Calculated properties

Q: What does DFT-r2SCAN give for a neutral O interstitial in HfWC (space group P3m1) (27-atom cell) (remark: doubtful: the average over energy may be far from the value at the Fermi level itself, and can even change the other way)?
A: The density of electronic states g(E) within roughly 0.4 eV on either side of the Fermi level is 0.374 states/eV per atom.

Q: What does DFT-PBEsol give for orthorhombic intermetallic Ag6AlSn (space group Pmm2)?
A: The density of electronic states g(E) within roughly 0.4 eV on either side of the Fermi level is 0.287 states/eV per atom.